Calculated properties

At the MEAM (force field) level, Ni5Pt4 in I4/mmm ((001)-plane biaxial strain: +0.8%) shows a strain energy of 1.220 meV atom⁻¹ and a mean in-plane stress σ_∥ (positive = tensile) of 1.875 GPa. According to DFT (r2SCAN), an isolated sheet of arsenic triselenide (As2Se3) (strained +2.4% along both in-plane axes) has a strain energy of 5.900 meV atom⁻¹ and an avg. in-plane σ_2D (tension > 0) of 1.067 N/m. According to SevenNet-l3i5 (machine-learned potential), D022 TaPd3 in I4/mmm (+1% biaxial strain in the (110) plane, other dimensions held) has a strain energy of 4.296 meV atom⁻¹ and a mean in-plane stress σ_∥ (positive = tensile) of 4.307 GPa. According to DFT-PBEsol, gold (Au) in Fm-3m ((111)-plane biaxial strain: +0.75%) (remark: doubtful) has a strain energy of 0.355 meV atom⁻¹.